crystal; symmetry; system; method; remark; result
AgAuIn; -; slab model of the (001) surface, about 9 Å thick; PBEsol; -; "a 3.570 Å; mean distance to the closest neighbouring atom 2.759 Å; thickness between the outermost atoms 6.904 Å"
CoGe4Mo; Pmc21, no. 26; -; HISS; -; calculated band gap 0.00 eV
Pd2InGa; P4/mmm; Si substituting for In, 1 in 8; v2-sregTM; -; electronic density of states near the Fermi level (within about 0.4 eV) 0.333 states/eV per atom
Ca3Ag2Zn; Cmmm; -; PET-OMat-S (machine-learned potential); without LO-TO splitting; ω_max(Γ) 167 cm-1
FePtTe4; P2/m, no. 10; -; PBEsol; -; cell volume per atom 23.1 A^3/atom
H4IP; P4/nmm, no. 129; atomically thin sheet, 2 layers; rVV10; -; calculated smallest valence-to-conduction band gap at the same k-point 3.083 eV
AgAl3Ge2Y3; P-62m, no. 189; (10-10) surface, 18.1 Å film; PBEsol; -; work function Φ 2.93 eV
La6Sn3O2; I4/mmm; (101) surface, 9.5 Å film; r2SCAN; -; electronic density of states near the Fermi level (within about 0.2 eV) 0.794 states/eV per atom